First-principles data

DFT-r2SCAN predicts that CaBe2Ge2-type YIr₂Si₂ has a V_zz(Y) of 3.71 ×10²¹ V/m² and an EFG asymmetry parameter η at the Y site of 0.00.
DFT-r2SCAN gives CaAg2P4O12 in P4/nbm a V_zz(Ag) of 9.36 ×10²¹ V/m², an EFG asymmetry parameter η at the Ag site of 0.49, a V_zz(Ca) of 0.074 ×10²¹ V/m², an EFG asymmetry parameter η at the Ca site of 0.00, a magnitude of e²qQ/h at the Ca site of 0.073 MHz and a highest zero-field quadrupole resonance frequency of the Ca nuclei of 0.016 MHz.
DFT-r2SCAN gives SmCuSn in #186 a V_zz(Cu) of 1.14 ×10²¹ V/m², an EFG asymmetry parameter η at the Cu site of 0.00, a magnitude of e²qQ/h at the Cu site of 6.06 MHz, a highest zero-field quadrupole resonance frequency of the Cu nuclei of 3.03 MHz, a V_zz(Sn) of 7.71 ×10²¹ V/m² and an EFG asymmetry parameter η at the Sn site of 0.00.
r2SCAN+rVV10 gives Na₃LiTl₄Br₈ in #166 a V_zz(Na) of 0.181 ×10²¹ V/m², an EFG asymmetry parameter η at the Na site of 0.39, a magnitude of e²qQ/h at the Na site of 0.456 MHz, a highest zero-field quadrupole resonance frequency of the Na nuclei of 0.234 MHz, a V_zz(Li) of 0.011 ×10²¹ V/m² and an EFG asymmetry parameter η at the Li site of 0.00.
DFT-r2SCAN predicts that Sr9Sn3O2 in P-3m1 has a V_zz(O) of 0.00 ×10²¹ V/m².
DFT-r2SCAN predicts that Mg₄Au₅Ga in #123 has a V_zz(Ga) of -2.66 ×10²¹ V/m², an EFG asymmetry parameter η at the Ga site of 0.00, a magnitude of e²qQ/h at the Ga site of 11.0 MHz and a highest zero-field quadrupole resonance frequency of the Ga nuclei of 5.51 MHz.
r2SCAN+rVV10 predicts that TlCu₂Br₂Cl in #63 has a V_zz(Tl) of 8.48 ×10²¹ V/m², an EFG asymmetry parameter η at the Tl site of 0.02, a V_zz(Cu) of 2.73 ×10²¹ V/m², an EFG asymmetry parameter η at the Cu site of 0.90, a magnitude of e²qQ/h at the Cu site of 14.5 MHz and a highest zero-field quadrupole resonance frequency of the Cu nuclei of 8.19 MHz.
DFT-r2SCAN gives Ni₆Zn₅Ge in #71 a V_zz(Ge) of -2.50 ×10²¹ V/m², an EFG asymmetry parameter η at the Ge site of 0.32, a magnitude of e²qQ/h at the Ge site of 11.8 MHz and a highest zero-field quadrupole resonance frequency of the Ge nuclei of 1.96 MHz.
r2SCAN+rVV10 gives BaAu2Te2S6 in P-1 a V_zz(Ba) of 7.94 ×10²¹ V/m², an EFG asymmetry parameter η at the Ba site of 0.97, a magnitude of e²qQ/h at the Ba site of 45.3 MHz, a highest zero-field quadrupole resonance frequency of the Ba nuclei of 26.0 MHz, a V_zz(Te) of -30.8 ×10²¹ V/m² and an EFG asymmetry parameter η at the Te site of 0.06.
DFT-r2SCAN predicts that LaPd₂Sb₂ in #139 has a V_zz(La) of -1.19 ×10²¹ V/m², an EFG asymmetry parameter η at the La site of 0.00, a magnitude of e²qQ/h at the La site of 5.91 MHz, a highest zero-field quadrupole resonance frequency of the La nuclei of 1.27 MHz, a V_zz(Pd) of -0.31 ×10²¹ V/m² and an EFG asymmetry parameter η at the Pd site of 0.00.
DFT-r2SCAN predicts that HfZrN2 in P63/mmc has a V_zz(Hf) of 2.07 ×10²¹ V/m², an EFG asymmetry parameter η at the Hf site of 0.00, a magnitude of e²qQ/h at the Hf site of 169 MHz, a highest zero-field quadrupole resonance frequency of the Hf nuclei of 36.1 MHz, a V_zz(Zr) of 1.88 ×10²¹ V/m² and an EFG asymmetry parameter η at the Zr site of 0.00.
r2SCAN+rVV10 gives YScTe₂ in #164 a V_zz(Y) of -5.42 ×10²¹ V/m², an EFG asymmetry parameter η at the Y site of 0.00, a V_zz(Sc) of -2.88 ×10²¹ V/m², an EFG asymmetry parameter η at the Sc site of 0.00, a magnitude of e²qQ/h at the Sc site of 15.3 MHz and a highest zero-field quadrupole resonance frequency of the Sc nuclei of 3.29 MHz.
DFT-r2SCAN predicts that BaCaMg2Au4 in R-3m has a V_zz(Ba) of -10.0 ×10²¹ V/m², an EFG asymmetry parameter η at the Ba site of 0.00, a magnitude of e²qQ/h at the Ba site of 57.1 MHz, a highest zero-field quadrupole resonance frequency of the Ba nuclei of 28.5 MHz, a V_zz(Ca) of -1.57 ×10²¹ V/m² and an EFG asymmetry parameter η at the Ca site of 0.00.
DFT-r2SCAN gives TiPt9Zn2 in P4/mmm a V_zz(Ti) of -0.31 ×10²¹ V/m², an EFG asymmetry parameter η at the Ti site of 0.00, a magnitude of e²qQ/h at the Ti site of 1.86 MHz, a highest zero-field quadrupole resonance frequency of the Ti nuclei of 0.398 MHz, a V_zz(Zn) of 0.40 ×10²¹ V/m² and an EFG asymmetry parameter η at the Zn site of 0.00.
DFT-r2SCAN gives HfRu₂RhB in #123 a V_zz(Hf) of -3.26 ×10²¹ V/m², an EFG asymmetry parameter η at the Hf site of 0.00, a magnitude of e²qQ/h at the Hf site of 266 MHz, a highest zero-field quadrupole resonance frequency of the Hf nuclei of 56.9 MHz, a V_zz(Ru) of -6.26 ×10²¹ V/m² and an EFG asymmetry parameter η at the Ru site of 0.99.
r2SCAN+rVV10 predicts that La₆GeAs₂Se₃ in #12 has a V_zz(Ge) of 0.81 ×10²¹ V/m², an EFG asymmetry parameter η at the Ge site of 0.71, a magnitude of e²qQ/h at the Ge site of 3.83 MHz, a highest zero-field quadrupole resonance frequency of the Ge nuclei of 0.612 MHz, a V_zz(As) of 1.33 ×10²¹ V/m² and an EFG asymmetry parameter η at the As site of 0.34.
DFT-r2SCAN predicts that WFe₁₄Si in #65 has a V_zz(W) of 13.9 ×10²¹ V/m², an EFG asymmetry parameter η at the W site of 0.47, a V_zz(Si) of -0.71 ×10²¹ V/m² and an EFG asymmetry parameter η at the Si site of 0.86.
DFT-r2SCAN predicts that Cm₂Ni₂Cu in #71 has a V_zz(Ni) of 5.46 ×10²¹ V/m², an EFG asymmetry parameter η at the Ni site of 0.35, a magnitude of e²qQ/h at the Ni site of 21.4 MHz, a highest zero-field quadrupole resonance frequency of the Ni nuclei of 10.9 MHz, a V_zz(Cu) of 5.69 ×10²¹ V/m² and an EFG asymmetry parameter η at the Cu site of 0.96.
r2SCAN+U gives RbNiVO4 in R-3 a V_zz(Rb) of -3.36 ×10²¹ V/m², an EFG asymmetry parameter η at the Rb site of 0.00, a magnitude of e²qQ/h at the Rb site of 10.9 MHz, a highest zero-field quadrupole resonance frequency of the Rb nuclei of 5.43 MHz, a V_zz(Ni) of 0.37 ×10²¹ V/m² and an EFG asymmetry parameter η at the Ni site of 0.00.
DFT-r2SCAN gives RbKGa₃ in #139 a V_zz(Rb) of -0.45 ×10²¹ V/m², an EFG asymmetry parameter η at the Rb site of 0.00, a magnitude of e²qQ/h at the Rb site of 1.44 MHz, a highest zero-field quadrupole resonance frequency of the Rb nuclei of 0.721 MHz, a V_zz(K) of 1.30 ×10²¹ V/m² and an EFG asymmetry parameter η at the K site of 0.00.
DFT-r2SCAN gives CaHfNi₂ in #123 a V_zz(Ca) of -3.52 ×10²¹ V/m², an EFG asymmetry parameter η at the Ca site of 0.00, a magnitude of e²qQ/h at the Ca site of 3.48 MHz, a highest zero-field quadrupole resonance frequency of the Ca nuclei of 0.745 MHz, a V_zz(Hf) of 18.2 ×10²¹ V/m² and an EFG asymmetry parameter η at the Hf site of 0.00.
r2SCAN+rVV10 gives ordered Cs₀.₆Li₀.₄Br in #44 a V_zz(Li) of 0.047 ×10²¹ V/m², an EFG asymmetry parameter η at the Li site of 0.59, a magnitude of e²qQ/h at the Li site of 0.046 MHz and a highest zero-field quadrupole resonance frequency of the Li nuclei of 0.024 MHz.
DFT-r2SCAN predicts that CaCu4Ga8 in I4/mmm has a V_zz(Ca) of 0.55 ×10²¹ V/m², an EFG asymmetry parameter η at the Ca site of 0.00, a magnitude of e²qQ/h at the Ca site of 0.540 MHz, a highest zero-field quadrupole resonance frequency of the Ca nuclei of 0.116 MHz, a V_zz(Cu) of -1.72 ×10²¹ V/m² and an EFG asymmetry parameter η at the Cu site of 0.29.
DFT-r2SCAN gives CuMgF₆ in #149 a V_zz(Cu) of 13.0 ×10²¹ V/m², an EFG asymmetry parameter η at the Cu site of 0.11, a magnitude of e²qQ/h at the Cu site of 68.9 MHz, a highest zero-field quadrupole resonance frequency of the Cu nuclei of 34.5 MHz, a V_zz(Mg) of -0.86 ×10²¹ V/m² and an EFG asymmetry parameter η at the Mg site of 0.01.
DFT-r2SCAN gives NiCu₂Zn in #119 a V_zz(Ni) of 1.17 ×10²¹ V/m², an EFG asymmetry parameter η at the Ni site of 0.00, a magnitude of e²qQ/h at the Ni site of 4.58 MHz, a highest zero-field quadrupole resonance frequency of the Ni nuclei of 2.29 MHz, a V_zz(Zn) of -1.12 ×10²¹ V/m² and an EFG asymmetry parameter η at the Zn site of 0.00.
r2SCAN+rVV10 predicts that Ba₂ScHfSe₆ in #225 has a V_zz(Ba) of 0.00 ×10²¹ V/m², a V_zz(Sc) of 0.00 ×10²¹ V/m², a V_zz(Hf) of 0.00 ×10²¹ V/m², a V_zz(Se) of -5.57 ×10²¹ V/m² and an EFG asymmetry parameter η at the Se site of 0.00.
r2SCAN+rVV10 gives TlYSiS₄ in #19 a V_zz(Tl) of 7.54 ×10²¹ V/m², an EFG asymmetry parameter η at the Tl site of 0.23, a V_zz(Y) of -3.57 ×10²¹ V/m², an EFG asymmetry parameter η at the Y site of 0.97, a V_zz(Si) of -1.12 ×10²¹ V/m² and an EFG asymmetry parameter η at the Si site of 0.61.
r2SCAN+rVV10 gives C₁₈H₁₅NO₅ in #9 a V_zz(N) of -9.89 ×10²¹ V/m², an EFG asymmetry parameter η at the N site of 0.26, a magnitude of e²qQ/h at the N site of 4.89 MHz and a highest zero-field quadrupole resonance frequency of the N nuclei of 3.98 MHz.
DFT-r2SCAN predicts that MnPtAl in #194 has a V_zz(Mn) of -1.80 ×10²¹ V/m², an EFG asymmetry parameter η at the Mn site of 0.01, a magnitude of e²qQ/h at the Mn site of 14.4 MHz, a highest zero-field quadrupole resonance frequency of the Mn nuclei of 4.31 MHz, a V_zz(Al) of 3.20 ×10²¹ V/m² and an EFG asymmetry parameter η at the Al site of 0.00.
DFT-r2SCAN gives Mg₂Mn₃AlS₈ in #12 a V_zz(Mg) of 0.48 ×10²¹ V/m², an EFG asymmetry parameter η at the Mg site of 0.09, a magnitude of e²qQ/h at the Mg site of 2.31 MHz, a highest zero-field quadrupole resonance frequency of the Mg nuclei of 0.691 MHz, a V_zz(Al) of -0.88 ×10²¹ V/m² and an EFG asymmetry parameter η at the Al site of 0.23.
r2SCAN+rVV10 gives Y₆Sb₃As₂Se in #12 a V_zz(As) of -1.21 ×10²¹ V/m², an EFG asymmetry parameter η at the As site of 0.39, a magnitude of e²qQ/h at the As site of 9.12 MHz, a highest zero-field quadrupole resonance frequency of the As nuclei of 4.68 MHz, a V_zz(Se) of -2.40 ×10²¹ V/m² and an EFG asymmetry parameter η at the Se site of 0.44.
DFT-r2SCAN predicts that UTl₃ in #221 has a V_zz(Tl) of 34.8 ×10²¹ V/m² and an EFG asymmetry parameter η at the Tl site of 0.01.